I in place of one N atom 2.4 Å below the N-terminated ε-TaN(10-11) surface by RPBE on rescaled rev-vdW-DF2 geometries (remark: the same calculation in rev-vdW-DF2 missed its lab check on pure metals; metastable, as the impurity lies over 1 eV lower away from the site) -> substitution energy (I taken from gaseous HI minus ½ H2, N returned to gaseous NH3 minus 3/2 H2) 9.98 eV, energy of segregation from the corresponding site 4.8 Å deep to this site (negative if favorable) -0.43 eV
HZO (No. 7), Cu_{Hf}, total spin moment of 3 μB in the +2 charge state and 4 μB in the +1 charge state, with a metastable structure in the +1 charge state by HSE (remark: the same atoms are lower as another defect; one charge is never the lowest (negative U); such energies were too low in their lab check) -> vertical emission energy for radiative capture of an electron by the defect in charge state +2 3.47 eV